First-principles data

When CdPb3S4 (Pm-3m) is calculated with HSE06 (remark: doubtful: the cell and its end members may not have kept one structure), the energy of mixing from PbS and CdS in the Fm-3m structure is 57.99 meV/atom.
When NiCuN (nickel copper nitride) (P4/nmm, no. 129) (pressure: 12 GPa) is calculated with r²SCAN-L, the density of states within about 0.2 eV of the Fermi level is 0.505 states/eV per atom.
When CdC2N2Se2 (C2/c, no. 15) is calculated with PET-OMat-S (machine-learned potential), the volume is 24.1 Å³ per atom.
We ran HSE06 on Cd3In2GaP3Se3 (Cm, no. 8) (+0.8% equibiaxial strain in (010)) and found that its lattice constant a is 7.265 Å, its lattice constant b is 12.42 Å, its lattice constant c is 7.426 Å, its density is 5.068 g/cm³, its mean distance to the nearest neighbour is 2.518 Å and its shortest distance from P to its first shell of neighbours is 2.395 Å.